DFT results

With DFT-PBEsol, we obtain for InSbO3 (space group #160) a formation energy of -1.41 eV per atom.

Calculations on RbHSeO4 (space group #1) with hybrid DFT (HSE06) yield a calculated widest gap near the Fermi level of 6.013 eV and a calculated gap between filled and empty levels of 6.013 eV.

With vdW-DF, we obtain for substitutional Hf on the Y site (next to 6 S) in Y6Se2S3 (space group #12) (substituted fraction x = 1/18) a density of states within about 0.4 eV of the Fermi level of 0.632 states/eV per atom.

Calculations on a 2D form of InSb5Te9 (space group #8) (thickness of 2 layers) with rVV10 (remark: doubtful) yield an electron affinity of 4.91 eV.

With DFT-PBEsol, we obtain for a (101) slab of Mg3RhAg2 (ca. 9 Å thick, in the ordered crystal's own setting, outermost Ag sites occupied by Cd) a mean distance to the nearest neighbour of 2.715 Å, a height between the outermost atoms of 8.536 Å and a distance from a replaced site to the nearest atom of the rest of the film of 2.733 Å.

With DFT (r2SCAN), we obtain for the (110) surface plane of TiFeCoGa (space group #216) (film thickness 4.1 Å) (remark: doubtful) a surface energy of 2.09 J/m².

With HISS, we obtain for the (11-20) surface of CsCaSbBr6 (space group P312) (3.7 Å film) a calculated smallest direct gap of 3.150 eV.

With DFT-PBEsol, we obtain for the (100) surface plane of LaPt (space group #63) (film thickness 7.9 Å) a work function of 3.05 eV.